Simulation summary

4H-SiC [P63mc, #186], cobalt on the silicon site, 4H polytype, charge -1, spin 2, on the hexagonal site of Si, about Cs symmetry, nucleus: C with 3 Si at 1.84 to 1.85 Å and 1 Co at 2.00 Å, 2.0 Å from the atom with the most spin by PBEsol on HSE06 geometries (remark: the ground state is unsure; not a gapped ground state in this method) => isotropic HFCC for ¹³C 7.81 MHz, dipolar ¹³C hyperfine coupling constant T (A∥ = a_iso + 2T) 3.40 MHz, atomic spin population (Voronoi partitioning) 0.195 electrons